formula  symmetry  system  expt.  theory  remark  result
Ca-Cu-Ga compound CaCu₃Ga₂  #191  -  -  r2SCAN+rVV10  -  mass per unit volume 6.52 g/cm³; atomization energy per atom 3.73 eV atom⁻¹; total DOS at the Fermi energy 0.359 per eV per atom
AgAs₂In₃Se₂  #115  -  -  DFT (r2SCAN)  -  mass per unit volume 5.57 g/cm³; energy relative to the most stable decomposition products 7 meV per atom; atomization energy per atom 3.06 eV atom⁻¹
Pt₃Bi₄Te₂ (platinum bismuth telluride)  #4  (100) face  -  DFT (r2SCAN)  -  r²SCAN adsorption energy E_ads of molecularly adsorbed H₂O -0.23 eV
Sc-Zn-Al compound Sc₂Zn₂Al  #65  -  -  DFT (r2SCAN)  -  shear modulus μ 55 GPa; elastic modulus 135 GPa
Lu₂Zr₂O₇ (lutetium zirconium oxide)  #12  -  -  hybrid DFT (HSE06)  -  calculated direct band gap 5.94 eV; calculated energy gap including spin-orbit interaction 5.81 eV
AgCdGaTe₃ (silver cadmium gallium telluride)  #8  neutral Cd vacancy defect (VCd), Cd-rich  -  r2SCAN+rVV10  -  E_f 1.23 eV
Ho2CF2  P-3m1  -  -  hybrid DFT (HSE06)  4f levels left out  calculated direct band gap 2.12 eV; calculated energy gap including spin-orbit interaction 1.92 eV
Cr₃Fe₃Li₄Nb₂O₁₆  #8  (201̄) face  -  r2SCAN+U  may be polar  surface formation energy 1.22 J/m²
Y-Zr-Pb compound YZrPb  #129  -  -  DFT (r2SCAN)  -  formation energy per atom -0.57 eV atom⁻¹
HfIr2  I41/amd  -  -  DFT (PBEsol)  -  atomic volume 15.7 A^3/atom
KNdO2  R-3m  -  density 5.16 g/cm³ (α-NaFeO2 type, X-ray density)  DFT (r2SCAN)  -  mass per unit volume 5.04 g/cm³; energy relative to the most stable decomposition products -122 meV per atom
Mn-Al compound Mn₂Al  #139  -  -  DFT (r2SCAN)  -  total magnetic moment per atom 0.00 μB/atom